Computed values

Pb2CdSeTe2 (110) surface [C2/m], 4.2 Å film / WC / ionization potential: 4.80 eV
ZnSiO3 (010) surface [Pnc2], 7.2 Å film / optB88-vdW / ionization potential: 6.62 eV
Hf2TiSnS8 [C2/m], two-dimensional (2D) nanosheet, 2 layers / rVV10 / ionization potential: 6.52 eV
Na3Ba3AsSb2 (10-10) surface [P-62m], 21.6 Å film / BEEF-vdW / ionization potential: 3.09 eV
BeZn2Te3, (100)-oriented film, about 8 Å thick ({110} on the underlying cubic axes) / HSE06 / ionization potential: 5.73 eV
InGa4P4As (11-20) surface [R3m], 3.9 Å film / r2SCAN / ionization potential: 5.73 eV
Sr2CoPtO6 (100) surface [I4/m], 10.5 Å film / HSE06 / ionization potential: 5.58 eV
Al3PAs2 (10-10) surface [P63mc], 6.9 Å film / HSE06 / ionization potential: 5.90 eV
CsRbPdS2 [Imm2], (100) surface, 11.0 Å film / HSE06 / ionization potential: 2.60 eV
alpha-cristobalite GeO2 (100) surface [P41212], 7.5 Å film / PBEsol / ionization potential: 7.56 eV
SrInAlGe2 (11-20) surface [P3m1], 6.5 Å film / HSE12s / ionization potential: 4.03 eV
Hf2SnSe6 [P-31m], two-dimensional (2D) nanosheet, 1 layer / r²SCAN+D3(BJ) / ionization potential: 6.14 eV